{"formula": "hydroxyl-covered α-Al2O3(0001) bearing 5.1 bridging and 5.1 terminal OH per nm²", "case": "surface Al atom (bonded to 5 O; 1.6 Å below the adsorbate-free surface's top heavy atom) beside reacted BCl3 (split into BCl2 (on O) and Cl (on Al)), adsorbate coverage of 0.73 per nm²", "xc": "PBEsol ΔSCF on r²SCAN+rVV10 geometries", "remark": "its lab check passed, but had no case like this; other products may be lower", "Al 2p3/2 binding energy shift relative to the substrate peak [eV]": 0.58}
{"formula": "α-cristobalite SiO2(101) slab with single (Q3) silanols at a coverage of 4.9 nm⁻²", "case": "Al atom (in C4H10AlO3; bonded to O and C, and to 2 O of the surface) of the adsorbed product of the step O-AlEt2* + O3 → O-AlEt(OOOEt)* (earlier: AlEt3 monomer binds at O-H and loses Et as C2H6), adsorbate coverage of 0.61 per nm²", "xc": "r²SCAN ΔSCF on r²SCAN+rVV10 geometries", "remark": "not checked against measurements; the product may have lower forms", "binding-energy shift of the Al 2p3/2 photoelectron peak relative to the Al site with 3 Al–C bonds in the gas-phase AlEt3 precursor [eV]": 0.53, "initial-state part of the Al 2p3/2 shift (relative to Al bonded to 3 C in gaseous AlEt3) [eV]": 0.97, "final-state (screening) part of the Al 2p3/2 shift (relative to Al bonded to 3 C in gaseous AlEt3) [eV]": -0.44}